A 2D sheet of Sn2SSe3 was studied in PBEsol, where its E_vac − E_VBM equals 6.1 eV. Within LDA, Ge2SSe [P21/m, no. 11] (+2.4% biaxial strain in the (001) plane) is found to have a mean atomic volume of 21 Å3/atom.